## Ag2AuBi6Pd (space group #3)
r²SCAN results
density: 11.06 g/cm³
mean distance to the nearest neighbour: 2.879 Å
lattice constant a: 6.438 Å
lattice constant b: 6.737 Å
lattice constant c: 6.812 Å
β of the conventional cell: 115.7 °

## molybdenum(IV) selenide (MoSe2) (space group #11)
r2SCAN+D3(BJ) results
density: 6.607 g/cm³
mean distance to the nearest neighbour: 2.531 Å
lattice constant a: 5.937 Å
lattice constant b: 3.284 Å
lattice constant c: 6.549 Å
β of the conventional cell: 91.61 °
experiment: MoSe2 (hexagonal, P63/mmc): density 6.9 g/cm³ (298 K)

## CoCuNiW (space group #216)
GGA-PBEsol results
density: 12.82 g/cm³
mean distance to the nearest neighbour: 2.485 Å
lattice constant a: 5.740 Å
mean distance from the Ni site to its 8 nearest neighbours: 2.485 Å

## Al4CoMn8Ni3 (space group #215), -0.8% uniaxial strain along [110]
GGA-PBEsol results
remark: doubtful
density: 7.078 g/cm³
mean distance to the nearest neighbour: 2.454 Å
shortest distance from Co to its first shell of neighbours: 2.444 Å
longest distance from Co to its first shell of neighbours: 2.461 Å
mean transverse strain: 0.372 %

## 1T-CCl2Lu2
rVV10 results
density: 7.004 g/cm³
mean distance to the nearest neighbour: 2.564 Å
lattice constant a: 3.616 Å
lattice constant c: 9.060 Å
mean distance from the Lu site to its 6 nearest neighbours: 2.590 Å
experiment: a = 3.597, c = 9.092 Å (1T)

## Hf2MnPt9 (space group #123), spins alternating (110) planes
GGA-PBEsol results
density: 19.45 g/cm³
mean distance to the nearest neighbour: 2.776 Å

## Ge3Pd4Ti (space group #139)
r²SCAN results
density: 9.340 g/cm³
mean distance to the nearest neighbour: 2.682 Å
lattice constant a: 4.526 Å
lattice constant c: 12.00 Å
mean distance from the Pd site to its 8 nearest neighbours: 2.716 Å

## Al2Ge3 (space group #69)
GGA-PBEsol results
density: 5.201 g/cm³
mean distance to the nearest neighbour: 2.820 Å
lattice constant a: 4.889 Å
lattice constant b: 4.903 Å
lattice constant c: 14.48 Å
mean distance from the Al site to its 9 nearest neighbours: 2.836 Å

## ReS4Te2W2 (space group #156)
rev-vdW-DF2 results
density: 8.511 g/cm³
mean distance to the nearest neighbour: 2.526 Å
lattice constant a: 3.233 Å
lattice constant c: 20.20 Å
mean distance from the Re site to its 6 nearest neighbours: 2.719 Å

## Hf2SnSe6 (space group C2/m)
r2SCAN+rVV10 results
density: 6.671 g/cm³
mean distance to the nearest neighbour: 2.658 Å
lattice constant a: 16.86 Å
lattice constant b: 3.772 Å
lattice constant c: 7.678 Å
β of the conventional cell: 104.6 °

## Mg8O16Si3Ti (space group #6)
r²SCAN results
density: 3.291 g/cm³
mean distance to the nearest neighbour: 1.784 Å
lattice constant a: 4.815 Å
lattice constant b: 5.982 Å
lattice constant c: 10.21 Å
β of the conventional cell: 90.02 °

## Ge6Ni6V (space group #191)
GGA-PBEsol results
density: 8.452 g/cm³
mean distance to the nearest neighbour: 2.425 Å
lattice constant a: 4.985 Å
lattice constant c: 7.659 Å
mean distance from the V site to its 20 nearest neighbours: 2.999 Å

## H5Na2Sc (space group #123)
HSE results
density: 1.239 g/cm³
mean distance to the nearest neighbour: 2.142 Å
lattice constant a: 5.876 Å
lattice constant c: 3.725 Å
mean distance from the Sc site to its 6 nearest neighbours: 1.925 Å

## CGePb8 (space group #160)
r²SCAN results
density: 8.266 g/cm³
mean distance to the nearest neighbour: 2.722 Å
lattice constant a: 4.543 Å
lattice constant c: 58.76 Å
mean distance from the Pb site to its first shell of neighbours: 2.889 Å

## yttrium monobismuthide (YBi) (space group #221)
r²SCAN results
density: 8.441 g/cm³
mean distance to the nearest neighbour: 3.364 Å
lattice constant a: 3.884 Å
mean distance from the Y site to its 8 nearest neighbours: 3.364 Å

## Cd3SeSnTe3 (space group #160)
r²SCAN results
density: 5.278 g/cm³
mean distance to the nearest neighbour: 2.809 Å
lattice constant a: 4.664 Å
lattice constant c: 45.97 Å
mean distance from the Sn site to its 4 nearest neighbours: 2.946 Å